{"formula": "InGaZnO₄ in the amorphous state", "case": "O atom (neighbours Ga at 1.93 Å (which has 6 O), Zn at 1.94 Å (5 O), In at 2.07 Å (5 O)), defect-free, melt-quenched sample 5", "xc": "r2SCAN ΔSCF", "remark": "not checked against measurements; a learned potential made the glass", "O 1s core-level binding energy shift relative to the O average in the defect-free film [eV]": -0.72}